monoclinic As2 Ga1 In5 Sb4 (space group Cm, #8) / DFT (r2SCAN) / computed bandgap: 0.00 eV
orthorhombic Ni1 O2 Zn1 (space group Pmmm, #47) / hybrid DFT (HSE06) / computed bandgap: 3.32 eV
tetragonal Cu2 O2 Sr1 (space group I41/amd, #141) / GW (G0W0@PBEsol) / computed bandgap: 2.52 eV; vs measured: band gap 3.2 eV (p-type)
monoclinic hafnium germanate (space group C2/m, #12), fixed TiGeO4 cell / GW (G0W0@HSE06) / computed bandgap: 6.52 eV
rhombohedral Cd1 Pb4 S4 Se1 (space group R3m, #160), under uniaxial strain of +2.25% in the [11-20] direction / GW (G0W0@r2SCAN) / computed bandgap: 0.93 eV
monoclinic Au2 Na2 S5 Se1 (space group C2, #5) / DFT-PBEsol / computed bandgap: 1.35 eV
Sc2Se2Te (space group Immm), -0.5% biaxial strain in the (001) plane / hybrid DFT (HSE06) / computed bandgap: 1.41 eV
monoclinic Cu2 Ge1 Hg1 S2 Se1 Te1 (space group Cm, #8), fixed Cu2HgSiSeS2Te cell / HISS+SOC / computed bandgap: 1.07 eV
tetragonal lead molybdenum oxide (space group I41/a, #88), 16 GPa / DD-RSH-CAM / computed bandgap: 3.13 eV
cubic molybdenum(IV) oxide (space group Pa-3, #205), fixed RuO2 cell / LAK / computed bandgap: 0.00 eV
Zn4S2SeTe (space group Pm), -2.4% biaxial strain in the (001) plane / evGW0@r2SCAN / computed bandgap: 1.98 eV
trigonal C6 Ge3 Hf1 Ta2 (space group P3m1, #156) / HISS / computed bandgap: 0.00 eV